First-principles data

Li₄Na₂HgPb [P4/mmm, No. 123] was studied in PET-OMat-S (machine-learned potential) (remark: doubtful: the cell and its end members may not have kept one structure), where its ΔE_mix vs. Fm3̄m Li₂NaPb and Fm3̄m Li₂NaHg equals 5.461 meV/atom.